Calculated properties

According to PBEsol, a Ga atom occupying a Be lattice site in BeSr3N2O (space group P4/mmm) (on 1 of 4 sublattice sites) (remark: doubtful) has a net spin moment of the cell of 0.332 μB and a largest spin moment on one atom of 0.032 μB.
At the HISS level, Zn substituting for Al in LaAg3Al2 (space group P6/mmm) (1 in 12) shows a density of states within about 0.4 eV of the Fermi level of 0.439 states/eV per atom.